Calculated properties

compound  space group  case  method  result  observed
Zr₂Ni₃Al₅  Cmc2₁, orthorhombic  -  DFT (r2SCAN)  formation energy -0.64 eV per atom  -
alpha-ThSi2-type lanthanum digermanide  -  -  DFT (r2SCAN)  shear modulus 18 GPa; Young's modulus 49 GPa  -
WC-type tantalum carbide  -  spin-restricted  DFT (r2SCAN)  formation energy -0.24 eV per atom  TaC (Fm-3m): formation enthalpy = -142.7 kJ/mol (298.15 K)
LiCuInGaTe₄  I-4, tetragonal  (102) surface plane  r2SCAN+rVV10  surface energy 0.48 J/m²  -
La₂Cu₅Ga₃  Pm, monoclinic  elements: metals  DFT (r2SCAN)  energy of the cheapest swap of two unlike atoms 0.13 eV  -
ZrNb₅C₄  C2/m, monoclinic  temperature: 1600  PET-MAD, by classical dynamics  mean linear thermal expansion from 300 K to 1600 K in dynamics under a universal potential 7.4 10⁻⁶/K  -
AgZnGaS₃  I-42d, tetragonal  -  hybrid DFT (HSE06)  calculated band gap 2.43 eV  -
Zr₃AlC₂ MAX phase  -  (10-11) surface plane  DFT (r2SCAN)  surface energy 2.06 J/m²  -